r²SCAN ΔSCF on r²SCAN+rVV10 geometries run on clean Pt(111) surface, C atom (in C12H9Co2O6; bonded to C and 2 Co, and to Pt of the surface) of reacted dicobalt hexacarbonyl tert-butylacetylene (split into C12H9Co2O6 (on Pt) and H (on Pt)), adsorbate coverage of 0.94 per nm² (remark: not checked against measurements; other products may be lower) finished: core-level C 1s binding-energy shift (relative to C bonded to H, C and 2 Co in gaseous CCTBA, after adding the adsorbate-free surface's work function) = -1.09 eV, initial-state part of the C 1s shift (relative to C bonded to H, C and 2 Co in gaseous CCTBA, after adding the adsorbate-free surface's work function) = 1.60 eV, final-state (screening) part of the C 1s shift (relative to C bonded to H, C and 2 Co in gaseous CCTBA, after adding the adsorbate-free surface's work function) = -2.69 eV
r²SCAN+rVV10//rev-vdW-DF2 run on reaction Hf(HN(CH3)2)(NH2)(Cp)* → Hf(NH2)(Cp)* + HN(CH3)2* on Hf/N-terminated HfN(100) (remark: the same calculation in rev-vdW-DF2 missed its lab check) finished: forward barrier Ea,fwd, referenced to the adsorbed reactant = 0.11 eV
ωB97M-V/SMD//B3LYP-D4 run on the aqueous cleavage of the Sn-O bond of Sn(CH3)(OH)2-OSn(OH)2CH3 (a cluster model of a tin-oxo resist) by Cl⁻, 3 further explicit waters, etchant at 1 mol/L, a path on which the metal first binds the new group (remark: this method missed its lab check; the change with temperature is unreliable; the metal has fewer neighbors than in many solids, so may react far more easily than its film; the metal may hold too few waters; ωB97M-V's barriers on metals are below measured ones; forms with a further bridge, which can be much lower, were left out) finished: ΔG‡ at 80 °C (maximum rise in G from the reactants or any prior minimum) = 25.4 kJ mol⁻¹, per-bond log10 TST rate (rate in s⁻¹) for 1 M etchant at T = 80 °C = 9.1
LAK on r²SCAN geometries run on amorphous In-Ga mixed oxide with a molar In-to-Ga ratio of 1:1, O atom (bonded to 2 In and 1 Ga at 1.91 to 2.12 Å) (the higher in coupling of 2 such), non-defective cell, melt-quench realization 8 (remark: such values missed their lab check; a learned potential made the glass; the sign means little, as η is near 1) finished: oxygen-17 quadrupolar coupling C_Q = -3.55 MHz
r²SCAN run on c-In₂O₃, (Zr_In–Oᵢ) defect complex, charge state -1, at the In site coordinated by 6 O at 2.13–2.23 Å (remark: such values missed their lab check, which had only other elements) finished: initial-state In 3d core-level binding energy shift relative to the pristine crystal, averaged over 2 atoms at 2.8 Å from the defect center (lower value of 2 inequivalent site types at that distance) = -0.52 eV, In 3d BE(defective) − BE(pristine), initial state only, single atom, higher-valued of 2 kinds of site at 2.8 Å from the defect centre = -0.17 eV, initial-state ΔBE(In 3d) vs. defect-free crystal (single atom at r = 3.5 Å from defect center) = -0.29 eV
optB88-vdW//rev-vdW-DF2 run on N₂H₄* → NH₂NH* + H* on Mo(321) already carrying 6.3 × 10¹⁴ Br adatoms/cm², slab cell with a surface area of 1.11 nm² (remark: the same calculation in rev-vdW-DF2 missed its lab check on clean surfaces' barriers; the barrier may be too high, as the path starts above the reactants' lowest state) finished: forward barrier Ea,fwd, referenced to the adsorbed reactant = 0.77 eV, Ea,rev (from separately adsorbed products) = 1.56 eV, transition-state destabilization relative to the clean surface, both energies referenced to the gas (positive = less stable) = 0.42 eV
HSE06 run on C on Ga's site with added H near the interface of Al2O3 on GaN(0001), 3.3 Å into the GaN from interface 1, the Ga face, (0001), of GaN against Al2O3 (remark: one site in one model; shallow levels aren't counted; the passivant doesn't stay bonded at the defect; includes a wider rearrangement of the stack) finished: most stable defect charge state with the Fermi energy at the valence-band maximum of GaN = 4 e, q (EF at GaN CBM) = 0.00 e
HSE06 on r²SCAN geometries run on amorphous In-Ga-Zn oxide (In:Ga:Zn = 1:2:1), Ga atom (with a share of the trapped electrons; neighbours O at 1.90, 1.93, 2.12 and 2.31 Å; nearest metal Ga at 2.70 Å; 1.53 Å from the defect) at an O vacancy (charge 0; the missing O was bonded to 1 In and 2 Ga; nearest metals Ga at 1.5 Å, Ga at 1.6 Å, In at 2.3 Å, Zn at 2.9 Å and Zn at 2.9 Å) (remark: such values missed their lab check; a learned potential made the glass) finished: C_Q (e²qQ/h) of ⁷¹Ga = 25.5 MHz, electric field gradient asymmetry parameter = 0.39
RPBE//rev-vdW-DF2 run on dissociation of adsorbed (CH₃)₂NNH₂ into adsorbed CH₃N(CH₂)NH₂ and H on CH₂CHCHCH₂-precovered Ru(0001) (2.0 CH₂CHCHCH₂ per nm²), slab cell with a surface area of 1.02 nm² (remark: the reactant is unbound in this method, so this means little) finished: forward barrier Ea,fwd, referenced to the adsorbed reactant = 0.75 eV
r²SCAN run on cubic GaAs, (As_Ga–Be_Ga) defect complex, charge +1, Cs symmetry, atom: the defect's Be, with 4 As as neighbours finished: single-atom spring constant k_max along the stiffest direction with all other atoms clamped = 7.66 eV/Å², on-site IFC (intermediate axis, other atoms fixed) = 7.11 eV/Å², smallest eigenvalue of the on-site force-constant matrix with all other atoms held fixed = 5.48 eV/Å²
r²SCAN+rVV10 run on free-standing Hf₀.₅Zr₀.₅O₂ slab (parent phase: tetragonal P42/nmc, orientation: (112), cation layers: 8), cations ordered in alternating Hf and Zr planes, 1 HCl added to each face of the 37 Å² surface cell, Miller indices for a 3.6 × 3.6 × 5.2 Å cell (remark: not checked against measurements; it may have no barrier to the lower form; sensitive to the arrangement of H; only metastable) finished: eff. coordination no., cation layer 1 from the higher-vacuum-level side = 5.6, eff. coordination no., cation layer 2 from the higher-vacuum-level side = 6.0, eff. coordination no., cation layer 3 from the higher-vacuum-level side = 6.8, eff. coordination no., cation layer 4 from the higher-vacuum-level side = 6.5, eff. coordination no., cation layer 5 from the higher-vacuum-level side = 6.5, eff. coordination no., cation layer 6 from the higher-vacuum-level side = 7.1
PBE0-D3(BJ)//ωB97X-D3(BJ) run on gas-phase protolysis Rh(EtCp)(chd) + CH3OH → Rh(CH3O)(chd) + EtCpH, EtCpH: 1-ethylcyclopentadiene, chd: 1,3-cyclohexadiene (remark: the same calculation in ωB97M-V missed its lab check on activation energies; the saddle lies below the separated products) finished: 298 K activation enthalpy for the singlet channel measured from the separated-reactant asymptote = 124.3 kJ mol⁻¹
HISS run on sapphire (Al₂O₃), Na_Al, spin state with total moment 2 μB for defect charge 0 and 1 μB for defect charge -1 (remark: such values missed their lab check) finished: Franck–Condon shift dFC in charge state 0, from the geometry of charge state -1 = 1.47 eV, Huang-Rhys parameter for charge state 0, from the relaxed geometry of charge state -1 = 20, effective vibrational quantum ħΩ at charge 0 along the generalized coordinate Q between charge states 0 and -1 = 64 meV, Franck–Condon shift dFC in charge state -1, from the geometry of charge state 0 = 1.68 eV, Huang-Rhys parameter for charge state -1, from the relaxed geometry of charge state 0 = 22, effective vibrational quantum ħΩ at charge -1 along the generalized coordinate Q between charge states 0 and -1 = 69 meV
transition-state theory with Eckart tunneling on PW6B95-D3(BJ)//ωB97X-D3(BJ) run on gas-phase oxidative addition Mo(EtCp)2 + CH3OH → MoH(CH3O)(EtCp)2 (remark: the same calculation in ωB97M-V missed its lab check on rates; needs a change of spin, so may be far slower; another path, which needs no crossing of spins, may set the rate; may be far slower at low pressure) finished: log10(k∞/cm³ molecule⁻¹ s⁻¹) at 100 °C on the singlet surface = -21.7, log10(k∞/cm³ molecule⁻¹ s⁻¹) at 200 °C on the singlet surface = -20.6, log10(k∞/cm³ molecule⁻¹ s⁻¹) at 300 °C on the singlet surface = -19.7, log10(k∞/cm³ molecule⁻¹ s⁻¹) at 400 °C on the singlet surface = -19.1
r²SCAN ΔSCF on r²SCAN+rVV10 geometries run on bare Si₀.₅Ge₀.₅(100) slab with surface dimers buckled in a p(2 × 2) pattern, surface Si atom (bonded to Si and 2 Ge, and to N of the adsorbate; 0.6 Å below the adsorbate-free surface's top heavy atom) beside intact adsorbed Hf(NMe2)4, adsorbate coverage of 0.82 per nm² (remark: its lab check passed, but had no case like this; one random arrangement of the alloy; a bond of the surface opens) finished: Si 2p3/2 BE (vs. E_vac of the adsorbate-free surface, one-point calibration to experiment) = 104.58 eV, silicon 2p3/2 core-electron binding energy shift (ΔCEBE) from the same level in the substrate = 0.37 eV, Si 2p3/2 initial-state shift vs. the substrate line = 0.22 eV, final-state term of ΔEB(Si 2p3/2) relative to the substrate peak = 0.15 eV
r²SCAN on HSE06 geometries run on wurtzite AlN [P6₃mc], (Li_Al–Sc_Al) defect complex, charge -1, spin 1/2, about Cs symmetry, nucleus: N with 3 Al at 1.82 to 1.85 Å and 1 Li at 1.95 Å, 3.21 Å from the atom with the most spin, mean of 2 alike (remark: in a test radical the isotropic part was over 25% off the all-electron value) finished: a_iso(¹⁴N) = 6.35 MHz, axial part b of the ¹⁴N hyperfine interaction (A∥ = a_iso + 2b) = 3.78 MHz
HSE06 run on beta-Ga2O3 [C2/m], Ge on Ga's site next to Mg on Ga's site, in its lowest form at each charge (remark: the supercell may bias an open shell's anisotropy; not checked against measurements) finished: formation energy relative to the unstrained crystal at -1.5% hydrostatic volume strain, charge +1, Fermi energy at the valence band edge = 57 meV, formation energy relative to the unstrained crystal at +1.5% hydrostatic volume strain, charge +1, Fermi energy at the valence band edge = -60 meV, formation enthalpy change of the defect in charge state +1 with -2% equibiaxial strain in the (001) plane, Fermi energy at the valence-band edge = 225 meV, formation enthalpy change of the defect in charge state +1 with +2% equibiaxial strain in the (001) plane, Fermi energy at the valence-band edge = -167 meV, strain-induced shift in formation energy for charge state q = +1 with EF at the valence band maximum, uniaxial stress along [100], ε = -1% = 62 meV, strain-induced shift in formation energy for charge state q = +1 with EF at the valence band maximum, uniaxial stress along [100], ε = +1% = -62 meV
HSE06 on r²SCAN geometries run on amorphous Ga-Zn mixed oxide with a molar Ga-to-Zn ratio of 1:5, O atom (bonded to 1 Ga and 3 Zn; 3.80 Å from the defect) at an O vacancy (charge 0; the missing O was bonded to 1 Ga and 3 Zn; nearest metals Ga at 1.6 Å, Zn at 1.7 Å, Zn at 2.6 Å, Zn at 2.8 Å and Ga at 3.2 Å) (remark: such values missed their lab check; a learned potential made the glass) finished: oxygen-17 quadrupolar coupling C_Q = -3.10 MHz
PBEsol ΔSCF on HSE06 geometries run on SiO₂/Si₃N₄ interface, Si atom (bonded to 3 N at 1.79 to 2.07 Å; 3.5 Å from the defect's centre; 6.2 Å into the amorphous Si3N4 from the other interface) at an N vacancy (charge -3; 4.6 Å into the amorphous Si3N4 from the interface) in a stack (remark: atoms' shifts narrowly missed their lab check; one small model of the interface; atoms move off their sites; the frozen core made Si's shifts 12% too large in test molecules; not converged with the cell's size) finished: Si 2p CLS vs. mean BE inside defect-free a-Si₃N₄ = -2.94 eV, initial-state Si 2p CLS vs. the mean line of the defect-free a-Si₃N₄ interior = -2.74 eV
rev-vdW-DF2 run on a bilayer of α-In2Se3-type Al2Se3 (fourfold side down) on α-In2Se3-type Al2Se3 (fourfold side up) sliding from AcBbA BaAcB to AcBbA CbBaC stacking, sites lettered from the bottom, anions in capitals (remark: not checked against measurements) finished: lattice constant set equal to that of the freestanding monolayer = 3.765 angstrom
RPBE//rev-vdW-DF2 run on CoI2 adsorbed on Co/Si-terminated CoSi2(110) (remark: the same calculation in rev-vdW-DF2 missed its lab check) finished: adsorption energy, with more negative values meaning stronger binding = -2.58 eV, formation energy w.r.t. Co(s) + HI(g) + H₂(g) = -2.09 eV
PBEsol run on pristine Si(001)(2×1), band of the twist of SiH2 bonded to Cl and Ge (one mode per cell) at the reacting site after the step SiH3Cl(g) → SiH2Cl* + H* (at neighbouring atoms of two dimers in one row (bare Si and bare Ge)), 2.4 nm² per periodic cell (remark: not checked against measurements; the product may have lower forms) finished: out-of-plane IR intensity per cell = 0.0 km/mol
harmonic transition-state theory on RPBE//rev-vdW-DF2 run on the reaction Ta(CH3O)(NH3)* → Ta(CH3O)(NH2)* + H* on N-terminated ε-TaN(10-11) finished: log10 of the rate constant of the forward reaction in s⁻¹ at 200 °C = 7.3, log10 of the rate constant of the forward reaction in s⁻¹ at 300 °C = 8.2, log10 of the rate constant of the forward reaction in s⁻¹ at 400 °C = 8.9, log10 of the reverse rate coefficient in s⁻¹ per surface site at 300 °C, for unit coverages of the reacting species = -4.5
r²SCAN with semicore states run on amorphous In-Ga-Zn-O (In:Ga:Zn = 5:1:3), O atom (bonded to 3 In and 1 Zn at 2.12 to 2.48 Å), non-defective cell, melt-quench realization 6 (remark: such values missed their lab check; a learned potential made the glass) finished: oxygen-17 quadrupolar coupling C_Q = 2.95 MHz
r²SCAN run on amorphous In-Zn mixed oxide with a molar In-to-Zn ratio of 2:1, In atom (bonded to 6 O; 3.66 Å from the defect) at interstitial H (charge -1; as a hydroxyl; nearest metals Zn at 2.5 Å, In at 2.5 Å, Zn at 2.5 Å, In at 2.9 Å and Zn at 3.1 Å) (remark: not checked against measurements; a learned potential made the glass; it may ionize in a larger cell; metals trap two of the electrons, and in HSE06 such forms are almost never as stable as charge +1; without the cell's charged background, about 0.2 eV higher per unit of positive charge; with the core hole its sign may differ) finished: ΔEB(In 1s, initial state) with respect to the pristine-film In average = 0.20 eV, initial-state In 1s core-level binding energy shift relative to the same atom in the defect-free structure = 0.25 eV
LAK on r²SCAN geometries run on amorphous In-Zn mixed oxide with a molar In-to-Zn ratio of 1:2, H atom (neighbours Zn at 1.61 Å (which has 3 O), Zn at 1.87 Å (4 O); nearest O at 2.53 and 2.53 Å) at an O vacancy with one H 2.4 Å away (charge -1; as H on metal; the missing O was bonded to 2 In and 2 Zn; the metals nearest to the vacant site are In at 1.8 Å, Zn at 2.2 Å, In at 2.4 Å, Zn at 2.4 Å and Zn at 3.5 Å) (remark: such values missed their lab check, which had only other elements; a learned potential made the glass; it may ionize in a larger cell; metals trap two of the electrons, and in HSE06 such forms are almost never as stable as charge +1) finished: ²H quadrupole coupling C_Q (eQV_zz/h) = 0.062 MHz, electric field gradient asymmetry parameter = 0.24
HISS run on an In dangling bond (backed by two P and one O) with added OH near the interface of Al2O3 on In-terminated InP(001), 0.3 Å into the InP from interface 2, the lower cation-terminated (001) face of InP against Al2O3 (remark: one site in one model; the defect moves or rebonds away from this site; the site was built around H, so may be tight; a lower structure may be missing; the passivant also bonds to other atoms; not checked against measurements) finished: energy released on binding a free OH radical, EF at the VBM of InP = 2.38 eV, passivation energy relative to a free OH radical (positive for binding), mid-gap Fermi level in InP = 3.23 eV, OH dissociation energy to the free OH radical, Fermi level at the conduction-band edge of InP = 4.08 eV
r²SCAN+rVV10 run on α-AlF3(01-12) at its sixfold site, top Al atom (originally bonded to 6 F) carrying 2 SCH3 (the surface has 2 F fewer), 1.92 nm² cell finished: Bader atomic charge of Al = 2.56 e, total ligand charge from Bader analysis = -1.43 e, outward relaxation of the Al atom = -0.06 angstrom, smallest bond length linking the aluminum atom to the surface = 1.81 angstrom, number of bonds still linking the Al atom to the surface = 4
PBEsol on HSE06 geometries run on SiO₂ on (110) silicon, Si dangling bond (backed by three O) with P in place of the Si (charge 0; 4.3 Å into the amorphous SiO2 from the interface; nearest its centre are P at 0.0 Å, O at 1.6 Å and O at 1.6 Å) in a stack (remark: atoms' shifts narrowly missed their lab check; one small model of the interface) finished: mean initial-state O 1s core-level shift (CLS) in binding energy due to the defect for 3 atoms at 1.6 Å from its centre = 0.27 eV, initial-state shift in the 2p binding energy of one silicon atom caused by the defect centered 2.8 Å away = 0.09 eV, initial-state shift in the 2p binding energy of one silicon atom caused by the defect centered 3.1 Å away = 0.10 eV, initial-state shift in the 2p binding energy of one silicon atom caused by the defect centered 3.2 Å away = 0.11 eV, initial-state shift in the 1s binding energy of one oxygen atom caused by the defect centered 3.2 Å away = 0.01 eV, initial-state shift in the 1s binding energy of one oxygen atom caused by the defect centered 3.5 Å away = 0.05 eV
r²SCAN on r²SCAN+rVV10 geometries run on BSG (Si₃₀B₈O₇₂, B:Si = 4:15), one NH3 molecule (remark: not checked against measurements; the glass is a bond-switching model) finished: insertion energy at the most favorable site (from the gas phase, negative when bound, median across 5 cells) = -0.83 eV
ωB97X-D3(BJ) run on formation of PtH(CH₃)₃(CO)₂ from Pt(CH₃)₂(CO)₂ and CH₄ by gas-phase oxidative addition (remark: the path may end in a higher isomer of the product) finished: partial charge on the product's platinum atom (Hirshfeld scheme) = 0.41 e
RPBE on r²SCAN geometries run on Ta2C [P-3m1], Nb migration by the vacancy mechanism, on Ta's site, paired with a vacancy of Ta, rich limits set by the pure elements or spontaneous vacancies, ignoring other compounds (remark: the same calculation in r2SCAN missed its lab check; diffusion in real samples may be far faster) finished: activation energy of diffusion with equilibrium vacancies, Ta-rich = 8.17 eV, activation energy of diffusion with equilibrium vacancies, C-rich = 7.18 eV